DFT results

B substituting for O in anti-CdI2-type Ti2O (P-3m1) (1 in 9) was studied in r2SCAN+D3(BJ), where its density of electronic states g(E) within roughly 0.4 eV on either side of the Fermi level equals 0.454 states/eV per atom.
Within r²SCAN, the (010) surface of MnFe6Al5 (Cmmm) (6.0 Å film) is found to have a magnetization M of 1.45 μB/atom.
A La dopant on a Ca site (LaCa) (next to 3 Ag, 6 P and 3 Zn) in Ca3Ag2Zn2P4 (P-3m1, No. 164) (1 in every 9 substituted) was studied in HSE (remark: doubtful: it includes the strain energy of another functional's geometry), where its energy of substitution equals -0.12 eV.
Within HSE12+SOC, Ba2SnSiS6 (C2) (remark: doubtful: it includes the strain energy of another functional's geometry) is found to have a mixing energy relative to BaSiS3 and BaSnS3 in the C2/m structure of 18.33 meV/atom.
A (110) slab of CaYIr (F-43m, No. 216) (11.9 Å slab) was studied in r²SCAN, where its surface energy γ equals 0.97 J/m^2.
A neutral missing P atom (VP) in In4N2PAs (P-42m, No. 111) (relative to the pure elements, supercell of 32 atoms) was studied in PET-OMAD-S+D3(BJ) (machine-learned potential), where its E_form equals 0.21 eV.
An isolated sheet of SbS2 (C2/m, No. 12) (1L) was studied in GW (G₀W₀@r2SCAN), where its theoretical direct band gap equals 2.989 eV.
CaRu2S6 (P-31m, No. 162) was studied in GGA-PBEsol, where its theoretical VBM–CBM gap equals 0.00 eV.
Within r²SCAN, a (11-20) slab of In2AuCoSb2 (R-3m, No. 166) (4.4 Å slab) is found to have a surface energy γ of 0.67 J/m^2.
Ti5Ga2N3 (R-3m) was studied in v2-sregTM, where its density of electronic states g(E) within roughly 0.4 eV on either side of the Fermi level equals 0.462 states/eV per atom.
A (100) slab of KNa2P (Pmmn, No. 59) (19.6 Å slab) was studied in PBEsol+D3(BJ), where its ionization potential (IP) equals 2.70 eV.
Within HSE, a neutral missing In atom (VIn) in GdCu4In (F-43m, No. 216) (supercell size: 24 atoms) (remark: doubtful) is found to have a maximum local spin moment of 6.941 Bohr magnetons.